We ran DFT (r2SCAN) on germanium at the arsenic position (3-fold site) in monoclinic Ga2B3N3As2 (Cm) (16.7% Ge) and found that its lattice constant a is 10.53 Å, its lattice constant b is 3.026 Å, its lattice constant c is 7.754 Å, its mean distance from the doped site to its 3 nearest neighbours is 2.026 Å and its change in volume per atom is -0.244 %.